Computed values

[optB88-vdW//rev-vdW-DF2] bond scission in adsorbed CHCCHC to give 2 CHC* on Ru(0001) (remark: not checked against measurements): ΔE_rxn (species adsorbed separately) = 0.06 eV
[rev-vdW-DF2] the reaction Mo(PF2)2(PF3)3* → Mo(PF2)(PF3)3* + PF2* on Mo(110) (remark: this method puts whole depositions too far uphill; a bond is so stretched that an adsorbate may be little more than its pieces): ΔE_rxn (species adsorbed separately) = -0.10 eV
[r2SCAN+rVV10] amorphous SiO₂ surface with an OH density of 4.1 nm⁻², reaction O-H* + GeH4 → O-GeH3* + H2, surface cell area 1.45 nm² (remark: not checked against measurements; one patch of a glass that a learned potential made; the slab has a lower form): energy change of reaction from isolated reactants to adsorbed products = -0.29 eV, reaction energy including product desorption, relative to the separated reactants = -0.23 eV, byproduct desorption energy, E_des = 0.06 eV